Calculations on NaTlCd2O4 in I4/mmm with r2SCAN + spin-orbit coupling yield a valence-band spin-splitting energy of 0.00 meV, a linear-in-k valence-band spin-splitting parameter of 0.00 eV Å, a conduction band spin-splitting energy of 0.00 meV and a linear spin-splitting coefficient of the conduction band of 0.00 eV Å.
Calculations on Tl3Bi2SbSe6 in C2/m with r2SCAN + spin-orbit coupling yield a valence-band spin-splitting energy of 0.00 meV, a linear-in-k valence-band spin-splitting parameter of 0.00 eV Å, a conduction band spin-splitting energy of 0.00 meV and a linear spin-splitting coefficient of the conduction band of 0.00 eV Å.
Calculations on monoclinic Y(SO4)(OH) in P21/c with r2SCAN + spin-orbit coupling yield a valence-band spin-splitting energy of 0.00 meV, a linear-in-k valence-band spin-splitting parameter of 0.00 eV Å, a conduction band spin-splitting energy of 0.00 meV and a linear spin-splitting coefficient of the conduction band of 0.00 eV Å.
Calculations on orthorhombic Ce2O(AsO4)2 in Cmce with r2SCAN + spin-orbit coupling yield a valence-band spin-splitting energy of 0.00 meV, a linear-in-k valence-band spin-splitting parameter of 0.00 eV Å, a conduction band spin-splitting energy of 0.00 meV and a linear spin-splitting coefficient of the conduction band of 0.00 eV Å.
With r2SCAN + spin-orbit coupling, we obtain for monoclinic Na2SrMg(PO4)2 in P21/c a valence-band spin-splitting energy of 0.00 meV, a linear-in-k valence-band spin-splitting parameter of 0.00 eV Å, a conduction band spin-splitting energy of 0.00 meV and a linear spin-splitting coefficient of the conduction band of 0.00 eV Å.
Calculations on tetragonal Ba2MgO2Cl2 in I4/mmm with r2SCAN + spin-orbit coupling yield a valence-band spin-splitting energy of 0.00 meV, a linear-in-k valence-band spin-splitting parameter of 0.00 eV Å, a conduction band spin-splitting energy of 0.00 meV and a linear spin-splitting coefficient of the conduction band of 0.00 eV Å.
With r2SCAN + spin-orbit coupling, we obtain for triclinic GaPOSe3 in P1 a valence-band spin-splitting energy of 68 meV and a conduction band spin-splitting energy of 57 meV.
With r2SCAN + spin-orbit coupling, we obtain for PbF4 in I4/mmm a valence-band spin-splitting energy of 0.00 meV, a linear-in-k valence-band spin-splitting parameter of 0.00 eV Å, a conduction band spin-splitting energy of 0.00 meV and a linear spin-splitting coefficient of the conduction band of 0.00 eV Å.
Calculations on monoclinic Mg5CdS6 in C2/m with r2SCAN + spin-orbit coupling yield a valence-band spin-splitting energy of 0.00 meV, a linear-in-k valence-band spin-splitting parameter of 0.00 eV Å, a conduction band spin-splitting energy of 0.00 meV and a linear spin-splitting coefficient of the conduction band of 0.00 eV Å.
With r2SCAN + spin-orbit coupling, we obtain for monoclinic Sb2Te2O7 in C2/m a valence-band spin-splitting energy of 0.00 meV, a linear-in-k valence-band spin-splitting parameter of 0.00 eV Å, a conduction band spin-splitting energy of 0.00 meV and a linear spin-splitting coefficient of the conduction band of 0.00 eV Å.
Calculations on KCuIF in P3m1 with r2SCAN + spin-orbit coupling yield a valence-band spin-splitting energy of 0.00 meV, a conduction band spin-splitting energy of 0.00 meV and a linear spin-splitting coefficient of the conduction band of 0.18 eV Å.
With r2SCAN + spin-orbit coupling, we obtain for triclinic C9H23N3Si in P-1 a valence-band spin-splitting energy of 0.00 meV, a linear-in-k valence-band spin-splitting parameter of 0.00 eV Å, a conduction band spin-splitting energy of 0.00 meV and a linear spin-splitting coefficient of the conduction band of 0.00 eV Å.